Simulation summary

Task: estimate the r2SCAN on HSE06 geometries result for F on C's site next to Ti on Si's site in 4H-SiC (P63mc) (4H polytype, charge 0, spin 1/2, on the hexagonal site of Si and the quasi-cubic site of C, about Cs symmetry, nucleus: Ti with 3 C at 1.99 to 2.08 Å and 1 F at 2.02 Å, part of the defect and with the most spin).
Answer: spin density integrated over the atom's Voronoi cell 0.483 electrons

Q: What does PBEsol on HSE06 geometries give for a pair made of substitutional S and the N interstitial in diamond cubic silicon (charge 0, spin 1/2, about Cs symmetry, nucleus: Si with 4 Si at 2.36 to 2.37 Å, 3.8 Å from the atom with the most spin, mean of 2 alike) (remark: the cell is far too small for this state)?
A: The spin density integrated over the atom's Voronoi cell is 0.015 electrons.

Q: What does PBEsol on HSE06 geometries give for a pair made of a substitutional Ge impurity at the Si site and a substitutional Ge impurity at the Si site in β-silicon nitride (charge -1, spin 1/2, about C1 symmetry, nucleus: Si with 4 N at 1.73 to 1.74 Å, 4.51 Å from the atom with the most spin) (remark: this charge is never the stable one)?
A: The spin density integrated over the atom's Voronoi cell is 0.006 electrons.

Q: What does hybrid DFT (HSE06) give for interstitial Rh in monoclinic HfO2 (P21/c) (charge 0, spin 1/2, about C1 symmetry, nucleus: Rh with 5 O at 2.11 to 2.44 Å and 2 Hf at 2.46 to 2.52 Å, part of the defect and with the most spin) (remark: this charge is never the stable one)?
A: The spin density integrated over the atom's Voronoi cell is 0.796 electrons, the PAW-sphere s spin population of the atom is -0.003 electrons, the d-projected spin magnetization within the atom's PAW sphere is 0.801 electrons and the f-orbital spin population in the atom's PAW sphere is 0.001 electrons.

Task: estimate the hybrid DFT (HSE06) result for a pair made of a substitutional F impurity at the O site and a substitutional W impurity at the Hf site in ordered Hf0.5Zr0.5O2 (Pc, #7) (polar orthorhombic phase, Hf and Zr in alternate (001) planes, charge -1, spin 1, on the O site with 2 Hf and 1 Zr at a mean 2.11 Å, about C1 symmetry, nucleus: Zr with 7 O at 2.07 to 2.34 Å and 1 W at 2.81 Å, 2.81 Å from the atom with the most spin).
Answer: spin density integrated over the atom's Voronoi cell -0.094 electrons, PAW-sphere s spin population of the atom -0.011 electrons, net p-electron spin within the atom's projector augmented-wave sphere -0.001 electrons and d-projected spin magnetization within the atom's PAW sphere -0.069 electrons

Q: What does hybrid DFT (HSE06) give for a substitutional Pd impurity at the Si site in zinc-blende Si0.5Ge0.5 (an ordered alloy, charge +1, spin 1/2, about C3v symmetry, nucleus: Ge with 3 Si at 2.39 Å and 1 Pd at 2.43 Å, with the most spin) (remark: sensitive to the k-mesh)?
A: The spin density integrated over the atom's Voronoi cell is 0.264 electrons, the PAW-sphere s spin population of the atom is 0.017 electrons and the net p-electron spin within the atom's projector augmented-wave sphere is 0.141 electrons.

Task: estimate the DD-PBE0 on HSE06 geometries result for a pair made of a substitutional Si impurity at the La site and a vacancy on the La sublattice in hexagonal lanthana (P-3m1, #164) (charge -1, spin 1/2, about C1 symmetry, nucleus: La with 7 O at 2.26 to 2.93 Å, 2.51 Å from the atom with the most spin) (remark: this charge is never the stable one).
Answer: spin density integrated over the atom's Voronoi cell -0.005 electrons

Task: estimate the hybrid DFT (HSE06) result for a substitutional W impurity at the Ga site in cubic gallium arsenide (charge 0, spin 1/2, about D2d symmetry, nucleus: Ga with 4 As at 2.45 to 2.46 Å, 8.02 Å from the atom with the most spin, mean of 4 alike) (remark: the ground state is unsure).
Answer: spin density integrated over the atom's Voronoi cell 0.002 electrons and net p-electron spin within the atom's projector augmented-wave sphere 0.001 electrons

Q: What does DD-PBE0 on HSE06 geometries give for antisite Ga on the P sublattice in zinc-blende gallium phosphide (charge -1, spin 1/2, about Cs symmetry, nucleus: Ga with 3 P at 2.35 to 2.37 Å and 1 Ga at 2.52 Å, 2.52 Å from the atom with the most spin)?
A: The spin density integrated over the atom's Voronoi cell is 0.235 electrons.

Q: What does PBEsol on HSE06 geometries give for a substitutional Sn impurity at the Al site in wurtzite aluminum nitride (charge 0, spin 1/2, about Cs symmetry, nucleus: Sn with 4 N at 2.10 to 2.16 Å, part of the defect and with the most spin) (remark: this charge is never the stable one)?
A: The spin density integrated over the atom's Voronoi cell is 0.231 electrons.

Task: estimate the DD-PBE0 on HSE06 geometries result for Cd on Si's site in α-quartz SiO2 (P3221) (charge +1, spin 3/2, about C1 symmetry, nucleus: Cd with 5 O at 2.02 to 2.49 Å, part of the defect, 3.08 Å from the atom with the most spin) (remark: a lower, rearranged state exists).
Answer: spin density integrated over the atom's Voronoi cell -0.001 electrons

Q: What does DD-PBE0 on HSE06 geometries give for a pair made of a substitutional N impurity at the O site and a substitutional N impurity at the O site in rutile tin dioxide (P42/mnm, #136) (charge +1, spin 1/2, about C1 symmetry, nucleus: Sn with 4 O at 1.96 to 2.08 Å and 2 N at 2.09 to 2.14 Å, 2.09 Å from the atom with the most spin) (remark: this charge is never the stable one)?
A: The spin density integrated over the atom's Voronoi cell is 0.003 electrons.

Q: What does hybrid DFT (HSE06) give for a pair made of a substitutional Fe impurity at the Ga site and a substitutional In impurity at the Ga site in hexagonal gallium nitride (charge 0, spin 5/2, about Cs symmetry, nucleus: Fe with 4 N at 1.95 to 1.98 Å, part of the defect and with the most spin)?
A: The spin density integrated over the atom's Voronoi cell is 4.128 electrons, the PAW-sphere s spin population of the atom is 0.017 electrons, the net p-electron spin within the atom's projector augmented-wave sphere is 0.091 electrons and the d-projected spin magnetization within the atom's PAW sphere is 3.929 electrons.

Task: estimate the DD-PBE0 on HSE06 geometries result for a pair made of a substitutional F impurity at the O site and a vacancy on the O sublattice in hafnon (hafnium silicate) (charge 0, spin 1/2, about Cs symmetry, nucleus: Hf with 7 O at 2.08 to 2.27 Å, 2.98 Å from the atom with the most spin) (remark: this charge is never the stable one).
Answer: spin density integrated over the atom's Voronoi cell 0.060 electrons